Computed values

* hydroxylated α-Al2O3(0001) surface with 15.3 bridging OH groups per nm², band of the bend of OH bonded to two Al (the 3rd highest in wavenumber of 4 such; 2 modes per cell) at the reacting site after the step O-H* + Hf(MeCp)2Me(OMe) → O-Hf(MeCp)2(OMe)* + CH4, simulation cell of 1.4 nm²: DFT (PBEsol) (remark: such values missed their lab check in r2SCAN+rVV10; the product may have lower forms; less sure, as it couples to atoms that were held) ω_harm (intensity-weighted mean) 685 cm⁻¹
* OH/H-terminated Si(100)-(2×1) (one of each per dimer, all OH on the same side of the dimer row), band of the Si-O stretch of OH bonded to Si (one mode per cell) at the reacting site before the step O-H* + MoO2Cl2 → O-MoO2Cl* + HCl, simulation cell of 1.2 nm²: rev-vdW-DF2 harmonic normal-mode frequency 776 cm⁻¹
* hydroxylated monoclinic HfO2(-111), with 2.3 terminal OH and 2.3 bridging OH per nm², band of the O-H stretch of hydrogen-bonded OH bonded to two Hf (one mode per cell) at the reacting site before the step O-H* + ZnEt2 → O-ZnEt* + C2H6, 1.3 nm² cell: rev-vdW-DF2 (remark: such values missed their lab check in r2SCAN+rVV10) harmonic normal-mode frequency 2950 cm⁻¹
* β-Si3N4(0001) with 6.0 NH2 and 6.0 NH per nm², band of the Hf-N stretch of NH2 bonded to Hf (mixed with the rock of NH2 bonded to Hf and Si; motion of the slab's own bonds; one mode per cell) at the reacting site after the step N-HfCl3* + NH3 → N-HfCl2(NH2)* + HCl (earlier: HfCl4 binds at N-H and loses Cl as HCl), 1.5 nm² cell: rev-vdW-DF2 (remark: such values missed their lab check in r2SCAN+rVV10; the product may have lower forms; less sure, as it couples to atoms that were held) harmonic normal-mode frequency 490 cm⁻¹